First-principles data

We ran LDA on alumotantite (AlTaO4) ((001) plane strained biaxially by +0.5%) and found that its electron band mass is 0.85 m_e.

We ran PBE+D3(BJ) on cubic Cs2AgInCl6 (remark: doubtful) and found that its hole effective mass (harmonic mean over directions) is 0.689 m_e.